Calculated properties

Crystal, Symmetry, Method, Volume [Å³/atom]
GdLiSn, P6₃mc, r2SCAN, 23.8